fluorinated monoclinic ZrO2(-111), with 18.0 F per nm², ligand transfer F* + Sn(acac)2 → acac* + SnF(acac), which hands acac to a top Zr atom (originally bonded to 5 F and 3 O), 1.33 nm² cell by r2SCAN+rVV10 (remark: the saddle covers only part of the step; the starting site has a lower form; the surface is metastable, as it has a lower form) => zero-point correction to the activation barrier (from the adsorbed state) -0.01 eV, zero-point correction to the transition-state energy (relative to the separated reactants) -0.01 eV
amorphous SiO2 surface with an OH density of 4.1 nm⁻², reaction O-H* + O-MoCl4* → (O)2MoCl3* + HCl (later ligand exchange; following O-H* + MoCl5 → O-MoCl4* + HCl; the grafted Mo is bonded to one O and one OH of the surface), 1.45 nm² cell by r2SCAN+rVV10 (remark: one patch of a glass that a learned potential made) => zero-point correction to the activation barrier -0.12 eV, zero-point correction to the reaction energy (to the separated products) -0.16 eV